Within r2SCAN, an In atom (with a share of the trapped electrons; neighbours O at 2.16, 2.23, 2.32 and 2.39 Å; nearest metal Ga at 3.30 Å; 3.45 Å from the defect) at interstitial H (charge -1; as a hydroxyl; nearest metals Ga at 2.4 Å, Ga at 2.5 Å, Ga at 2.7 Å, In at 2.8 Å and Ga at 2.9 Å) in amorphous form of InGaZnO4 (remark: not checked against measurements; a learned potential made the glass; it may ionize in a larger cell; metals trap two of the electrons, and in HSE06 such forms are almost never as stable as charge +1; without the cell's charged background, about 0.2 eV higher per unit of positive charge; with the core hole its sign may differ) is found to have an In 1s binding energy shift in the initial-state approximation, relative to the In mean in the pristine film of 0.21 eV and an initial-state chemical shift of the In 1s XPS binding energy from the same atom's defect-free value of -0.21 eV.